According to DD-PBE0 on HSE06 geometries, a substitutional Y impurity at the Zr site neighboring a substitutional La impurity at the Zr site in baddeleyite (zirconium dioxide) (charge -1, spin 1/2, about C1 symmetry, nucleus: Zr with 7 O at 2.05 to 2.25 Å, 3.07 Å from the atom with the most spin) (remark: this charge is never the stable one; the isotropic part is numerically unsure by about 3 MHz; the isotropic part lacks core polarization) has an isotropic hyperfine parameter a for zirconium-91 of 3.90 MHz.